Simulation summary

a-InGaZnO$_4$ (cooling rate 3 K/ps), O atom (neighbours Ga at 1.87 Å (which has 5 O), Zn at 1.95 Å (4 O), In at 2.18 Å (6 O); 3.51 Å from the defect) at an O vacancy holding one H (charge -1; as H on metal; the missing O was bonded to 1 In, 1 Ga and 1 Zn; nearest metals In at 1.7 Å, Ga at 1.8 Å, Zn at 2.1 Å, Zn at 2.8 Å and Ga at 3.1 Å) by LAK on r2SCAN geometries (remark: such values missed their lab check; a learned potential made the glass; metals trap two of the electrons, and in HSE06 such forms are almost never as stable as charge +1) -> NQCC C_Q for ¹⁷O 2.87 MHz, quadrupolar asymmetry parameter η$_Q$ 0.34